Formula & Space group & System & Theory & Theoretical largest E_g near the Fermi energy [eV] & Theoretical energy gap between occupied and unoccupied states [eV] & observed \\
\hline
scheelite-type LuVO4 & I41/a & Au substituting for V, 1 in 4 & r2SCANh+SOC & 2.302 & 2.302 & undoped LuVO4 (I41/amd): band gap 3.8 eV (single crystal) \\
SnPt₂S₄Se₂ & #156 & - & HSE06+D3 & 1.247 & 1.247 & - \\
wurtz-stannite Ag₂CdGeS₄ & - & - & HISS & 2.266 & 2.266 & Ag2CdGeS4 (orthorhombic, Pna2_1, Pna21): band gap 2.32 eV \\
MgInAlO4 & Cm & - & HSE06 hybrid DFT & 4.077 & 4.077 & - \\